Relaxed structures from a DFT study of the aqueous cleavage of the Si-H bond of SiH(SiH3)2-H (a cluster model of silicon) by HF; 1 further explicit water

They can include metastable forms and fragments. Learned potentials proposed many of the starting structures.

The reactants' complex (1 F, 11 H, 1 O and 3 Si atoms, singlet), relaxed in B3LYP-D4 in a continuum of water:
16
pbc="F F F"
Si -0.849 1.567 1.04
Si -1.3 -0.614 0.297
Si 0.354 -2.089 1.068
H -2.628 -1.045 0.815
F -0.081 2 -2.492
O 1.764 0.472 -1.838
H -1.011 1.626 2.518
H -1.771 2.558 0.427
H 0.55 1.948 0.712
H -1.352 -0.656 -1.189
H 1.688 -1.663 0.566
H 0.391 -2.086 2.554
H 0.101 -3.48 0.606
H 1.977 0.544 -0.893
H 0.636 1.382 -2.218
H 1.533 -0.463 -1.971

The products' complex (1 F, 11 H, 1 O and 3 Si atoms, singlet), relaxed in B3LYP-D4 in a continuum of water:
16
pbc="F F F"
Si -0.183 -0.491 -2.033
Si -0.69 -1.45 0.053
Si -1.35 0.066 1.724
H 1.962 2.996 -0.134
F -2.025 -2.412 -0.209
O 1.514 -0.048 0.583
H 1.159 -0.923 -2.503
H -0.196 0.991 -1.936
H -1.186 -0.897 -3.056
H 0.324 -2.431 0.507
H -1.009 1.456 1.328
H -0.684 -0.238 3.018
H -2.823 -0.01 1.931
H 2.316 -0.488 0.259
H 1.248 2.996 0.132
H 1.625 0.884 0.335
